Simulation summary

a-Al₂O₃ (7.2 OH/nm²), reaction C3H9OSi* + H* → C3H10OSi at a full inhibitor layer of (dimethylamino)trimethylsilane (bound by SiMe3(NMe2) + H* → SiC3H9* + C2H7N; 2.7 per nm²), simulation cell cross-section 1.11 nm² / transition-state theory on rev-vdW-DF2//r²SCAN+rVV10 (remark: r2SCAN+rVV10 missed its lab check on layers' densities and losses; one patch of a glass that a learned potential made; the slab has a lower form) / log10 of the net turnover frequency in s⁻¹ at 150 °C, neglecting competing reactions: 1.3 / log10 of the net turnover frequency in s⁻¹ at 250 °C, neglecting competing reactions: 4.7 / log10 of the net turnover frequency in s⁻¹ at 350 °C, neglecting competing reactions: 7.0 / log10 of the net turnover frequency in s⁻¹ at 450 °C, neglecting competing reactions: 8.6
a-SiO₂ (4.1 OH/nm²), reaction O-H* + RuO4 → O-RuO3(OH)* at a full inhibitor layer of butyltrihydroxysilane (bound by Si(nBu)(OH)3 + H* → SiC4H11O2* + H2O; 2.8 per nm²), less one molecule per cell,, 1.45 nm² supercell, gas pressure 10 Pa / transition-state theory on rev-vdW-DF2//r²SCAN+rVV10 (remark: not checked against measurements; one patch of a glass that a learned potential made; the product can fall back, so it assumes a further step that takes 1 s; the slab has a lower form; with estimated vibrations) / log10 of the net turnover frequency in s⁻¹ at 150 °C, neglecting competing reactions: -18.7 / log10 of the net turnover frequency in s⁻¹ at 250 °C, neglecting competing reactions: -17.5 / log10 of the net turnover frequency in s⁻¹ at 350 °C, neglecting competing reactions: -16.6
a-HfO₂ (6.7 OH/nm²), reaction [C4H10N]* + Hf(NMe2)4 → NMe2* + [C4H10N]Hf(NMe2)3 (Hf(NMe2)4 = tetrakis(dimethylamido)hafnium) at a full inhibitor layer of butylamine (bound by BuNH2 + OH* → C4H10N* + H2O; 4.2 per nm²), less one molecule per cell,, 1.19 nm² supercell, gas pressure 10 Pa / transition-state theory on r²SCAN+rVV10 (remark: not checked against measurements; from a constrained structure, not a true saddle; in the adsorbed product the ligand only bridges to the surface; one patch of a glass that a learned potential made; the constraint may raise the top; the products lie above the transition state; with estimated vibrations) / log10 of the net turnover frequency in s⁻¹ at 150 °C, neglecting competing reactions: -9.3 / log10 of the net turnover frequency in s⁻¹ at 250 °C, neglecting competing reactions: -9.0 / log10 of the net turnover frequency in s⁻¹ at 350 °C, neglecting competing reactions: -8.8
bare (110) face of tungsten, reaction [C4H7O]* + Hf(MeCp)2Me(OMe) → Me* + [C4H7O]Hf(MeCp)2(OMe)* (Hf(MeCp)2Me(OMe) = methoxo(methyl)bis(methylcyclopentadienyl)hafnium) at a full inhibitor layer of butanal (bound by butanal → C4H7O* + ½ H2; 4.0 per nm²), less one molecule per cell,, 1.48 nm² supercell, gas pressure 10 Pa / transition-state theory on rev-vdW-DF2//r²SCAN+rVV10 (remark: not checked against measurements; from a constrained structure, not a true saddle; the product can fall back, so it assumes a further step that takes 1 s; with estimated vibrations) / log10 of the net turnover frequency in s⁻¹ at 150 °C, neglecting competing reactions: -7.3 / log10 of the net turnover frequency in s⁻¹ at 250 °C, neglecting competing reactions: -8.1 / log10 of the net turnover frequency in s⁻¹ at 350 °C, neglecting competing reactions: -9.5
bare (110) face of molybdenum, reaction Mo(CO)6 → Mo(CO)5* + CO* at a full inhibitor layer of hexafluoroacetylacetone (enol) (bound by Hhfac → C5HO2F6* + ½ H2; 2.6 per nm²), 1.54 nm² supercell, gas pressure 10 Pa / transition-state theory on r²SCAN+rVV10 (remark: not checked against measurements; from a constrained structure, not a true saddle; the inhibitors move aside, over an unknown barrier; the top may be a constrained point on the way into the layer; with estimated vibrations) / log10 of the net turnover frequency in s⁻¹ at 150 °C, neglecting competing reactions: -36.2 / log10 of the net turnover frequency in s⁻¹ at 250 °C, neglecting competing reactions: -29.7 / log10 of the net turnover frequency in s⁻¹ at 350 °C, neglecting competing reactions: -25.2
bare (111) face of copper, reaction RuO4 → RuO3* + O*, 0.88 nm² supercell, gas pressure 10 Pa / transition-state theory on rev-vdW-DF2//r²SCAN+rVV10 (remark: this method missed its lab check on sticking probabilities; a higher saddle may lie on the way; the product can fall back, so it assumes a further step that takes 1 s) / log10 of the net turnover frequency in s⁻¹ at 150 °C, neglecting competing reactions: -3.9 / log10 of the net turnover frequency in s⁻¹ at 250 °C, neglecting competing reactions: -3.1 / log10 of the net turnover frequency in s⁻¹ at 350 °C, neglecting competing reactions: -2.5 / log10 of the net turnover frequency in s⁻¹ at 450 °C, neglecting competing reactions: -2.1
bare (0001) face of ruthenium, reaction [C5H6O2]H* + Ru(EtCp)(NC4H4) → [C5H6O2]Ru(NC4H4)* + EtCpH (Ru(EtCp)(NC4H4) = (ethylcyclopentadienyl)(pyrrolyl)ruthenium) at a full inhibitor layer of acetylacetone (enol) (bound by Hacac → C5H7O2* + ½ H2; 2.5 per nm²), 1.57 nm² supercell, gas pressure 10 Pa / transition-state theory on optB88-vdW//r²SCAN+rVV10 (remark: not checked against measurements; from a constrained structure, not a true saddle; the final products' energy is unknown; with estimated vibrations) / log10 of the net turnover frequency in s⁻¹ at 150 °C, neglecting competing reactions: -32.8 / log10 of the net turnover frequency in s⁻¹ at 250 °C, neglecting competing reactions: -26.7 / log10 of the net turnover frequency in s⁻¹ at 350 °C, neglecting competing reactions: -22.6
amorphous WO₃ with 4.1 OH/nm² (model of the native oxide on W), reaction O-H* + HfCp2Me2 → O-Hf(C5H5)2Me* + CH4 (HfCp2Me2 = bis(cyclopentadienyl)dimethylhafnium), 1.46 nm² supercell, gas pressure 10 Pa / transition-state theory on optB88-vdW//r²SCAN+rVV10 (remark: r2SCAN+rVV10 missed its lab check on sticking probabilities; a lower path may exist; one patch of a glass that a learned potential made) / log10 of the net turnover frequency in s⁻¹ at 150 °C, neglecting competing reactions: 4.1 / log10 of the net turnover frequency in s⁻¹ at 250 °C, neglecting competing reactions: 4.1 / log10 of the net turnover frequency in s⁻¹ at 350 °C, neglecting competing reactions: 4.0 / log10 of the net turnover frequency in s⁻¹ at 450 °C, neglecting competing reactions: 3.9
(110)-oriented silicon terminated with one hydrogen per topmost surface atom, reaction Si-H* + SiHCl3 → Si-SiCl3* + H2, 1.25 nm² supercell, gas pressure 10 Pa / transition-state theory on optB88-vdW//r²SCAN+rVV10 (remark: r2SCAN+rVV10 missed its lab check on sticking probabilities; with estimated vibrations) / log10 of the net turnover frequency in s⁻¹ at 150 °C, neglecting competing reactions: -26.5 / log10 of the net turnover frequency in s⁻¹ at 250 °C, neglecting competing reactions: -21.4 / log10 of the net turnover frequency in s⁻¹ at 350 °C, neglecting competing reactions: -18.0 / log10 of the net turnover frequency in s⁻¹ at 450 °C, neglecting competing reactions: -15.4
a-Ta₂O₅ (4.7 OH/nm²), reaction O-H* + HfCl4 → O-HfCl3* + HCl at a full inhibitor layer of ethanol (bound by EtOH + OH* → C2H5O* + H2O; 4.7 per nm²), less one molecule per cell,, 1.27 nm² supercell, gas pressure 10 Pa / transition-state theory on HSE06-D3(BJ)//r²SCAN+rVV10 (remark: not checked against measurements; one patch of a glass that a learned potential made; the slab has a lower form; with estimated vibrations) / log10 of the net turnover frequency in s⁻¹ at 150 °C, neglecting competing reactions: 4.2 / log10 of the net turnover frequency in s⁻¹ at 250 °C, neglecting competing reactions: 4.1 / log10 of the net turnover frequency in s⁻¹ at 350 °C, neglecting competing reactions: 4.1
amorphous Si₃N₄ film surface with NH₂ and NH site densities of 4.3 and 4.3 nm⁻², respectively, reaction N-H* + Ru(tmm)(CO)3 → N-Ru(CO)3(tmm·H)* (Ru(tmm)(CO)3 = tricarbonyl(trimethylenemethane)ruthenium) at a full inhibitor layer of CF3COOH (bound by CF3COOH + NH2* → C2O2F3* + NH3; 3.4 per nm²), 1.16 nm² supercell, gas pressure 10 Pa / transition-state theory on ωB97M-V//r²SCAN+rVV10 (remark: not checked against measurements; from a constrained structure, not a true saddle; its edge-sharing tetrahedra may be unusually reactive; one patch of a glass that a learned potential made; the product can fall back, so it assumes a further step that takes 1 s; the slab has a lower form; the true top may be higher; with estimated vibrations) / log10 of the net turnover frequency in s⁻¹ at 150 °C, neglecting competing reactions: -21.8 / log10 of the net turnover frequency in s⁻¹ at 250 °C, neglecting competing reactions: -19.8 / log10 of the net turnover frequency in s⁻¹ at 350 °C, neglecting competing reactions: -18.8
bare TiN(100) surface, reaction C6H6N* + H2O → aniline + OH* at a full inhibitor layer of aniline (bound by aniline → C6H6N* + ½ H2; 4.5 per nm²), 1.78 nm² supercell, gas pressure 10 Pa / transition-state theory on optB88-vdW//r²SCAN+rVV10 (remark: r2SCAN+rVV10 missed its lab check on layers' densities and losses) / log10 of the net turnover frequency in s⁻¹ at 150 °C, neglecting competing reactions: -1.8 / log10 of the net turnover frequency in s⁻¹ at 250 °C, neglecting competing reactions: 1.7 / log10 of the net turnover frequency in s⁻¹ at 350 °C, neglecting competing reactions: 2.6 / log10 of the net turnover frequency in s⁻¹ at 450 °C, neglecting competing reactions: 3.2